* LaIr3 [R-3m, rhombohedral]: DFT (LDA) density of states within about 0.4 eV of the Fermi level 0.883 states/eV per atom
* B5N3As2 [R3m, rhombohedral], neutral boron-on-arsenic antisite (BAs) (site 2 of 2), 40 atoms/cell: DFT-PBE density of states within about 0.4 eV of the Fermi level 0.056 states/eV per atom
* CuGaS2 [Pmn21, orthorhombic], bromine dopant on a sulfur site (BrS) (next to 1 Cu and 3 Ga), sublattice concentration 1/16: DFT (LDA) (remark: doubtful) density of states within about 0.4 eV of the Fermi level 0.139 states/eV per atom
* Hf6ZrC7 [R-3m]: r2SCAN+rVV10 density of states within about 0.4 eV of the Fermi level 0.130 states/eV per atom
* rock-salt SnSb [Fm-3m, cubic], gallium dopant on an antimony site (GaSb), sublattice concentration 1/16: DFT-PBEsol density of states within about 0.4 eV of the Fermi level 0.482 states/eV per atom
* Li2NbOsO6 [R-3, rhombohedral], bismuth dopant on a niobium site (BiNb), sublattice concentration 1/4: DFT (LDA) density of states within about 0.4 eV of the Fermi level 0.446 states/eV per atom, spin polarisation near the Fermi level 1.30 %
* γ-TiAl [P4/mmm], neutral Ti-on-Al antisite, 32-atom cell: DFT-PBE density of states within about 0.4 eV of the Fermi level 0.946 states/eV per atom
* CSi3 [P-4m2]: DFT-r2SCAN density of states within about 0.4 eV of the Fermi level 0.091 states/eV per atom